AgSb2Te3Cl [P21/m]
functional: r²SCAN+rVV10
bulk modulus: 35 GPa

BaZn$_{2}$B$_{3}$As$_{2}$N$_{3}$ [No. 150]
functional: r²SCAN
formation energy from the elements: -1.02 eV/atom

MnNiGa$_{2}$ [No. 12]
functional: r²SCAN
rigidity modulus: 57 GPa
E: 149 GPa

KMo$_{4}$Se$_{2}$S$_{6}$ [No. 2]
functional: r²SCAN
formation energy from the elements: -0.93 eV/atom